HLE17 predicts that C$_{14}$H$_6$Mn$_2$O$_6$ [P$\bar{1}$] has a calculated band gap of 2.71 eV.

HSE gives UCo4Al [F-43m] a calculated band gap of 0.00 eV.

HSE06+D3(BJ) predicts that GaSeBr7 [Pc] (+2% uniaxial strain along [100]) has a calculated band gap of 3.14 eV.

GAM gives WTa$_4$ [I4/m] a calculated band gap of 0.00 eV.

r²SCAN gives Al$_2$MgO$_4$ spinel (-0.5% (110) biaxial strain) a calculated band gap of 6.26 eV.

r2SCAN+D4 gives C$_2$Cl$_4$N$_3$P [Cmcm] (+1.5% (010) biaxial strain) a calculated band gap of 4.00 eV.

r2SCAN+D3(BJ)-ATM predicts that Rb2Li4Ac2BiSb3 [Cm] has a calculated band gap of 1.08 eV.

HSE gives Hf2Rh2GaAl [P-6m2] a calculated band gap of 0.00 eV.

PBE0 predicts that tetragonal CHN [I4mm] has a calculated band gap of 9.32 eV.

r2SCAN-L predicts that W$_2$B$_3$ [Imm2] (+0.5% (100) biaxial strain) has a calculated band gap of 0.00 eV.

HSE predicts that MoTi$_2$SeTe$_5$ [Cm] has a calculated band gap of 0.00 eV.

PBEsol+DMFT gives HfNi7 [P-6m2] (+1.2% shear strain between [1-100] and [0001]) a calculated band gap of 0.00 eV.

DFT-LDA predicts that Ga$_6$CuCa [P4/mmm] (pressure: 5 GPa) has a calculated band gap of 0.00 eV.

SCAN0 gives BaLuCuS2Se [Cmcm] a calculated band gap of 2.81 eV.

HISS gives Pt$_4$Zr$_2$HfGe$_4$ [Immm] (using the HfZr$_2$Ni$_4$Ge$_4$ cell parameters) a calculated band gap of 0.00 eV.

HSE predicts that Bi$_2$MgLa [I4/mmm] has a calculated band gap of 0.00 eV.

r2SCANh gives CuYO$_3$ [Pbcm] a calculated band gap of 2.09 eV.

TM gives PbIn2SnO6 [R-3] (at 3 GPa) a calculated band gap of 1.94 eV.

TASK gives PbGe4SiN8 [I-4] (+0.8% uniaxial strain along [001]) a calculated band gap of 2.11 eV.

HSE predicts that NiRh$_2$Cs$_2$S$_4$ [Cmme] has a calculated band gap of 0.61 eV.

HSE gives Zr$_2$N$_2$O [Cmc2$_1$] (using the Ti$_2$N$_2$O cell parameters) a calculated band gap of 1.77 eV.

r²SCAN predicts that Rh$_2$LaO$_6$ [P$\bar{3}$1m] ((10$\bar{1}$0) in-plane biaxial strain of +2.4%, no out-of-plane cell relaxation) has a calculated band gap of 0.00 eV.

WC predicts that InCr [Fd$\bar{3}$m] has a calculated band gap of 0.00 eV.

sX-LDA gives BaSc2Te4O12 [P-1] (-3.6% uniaxial strain along [100]) a calculated band gap of 4.45 eV.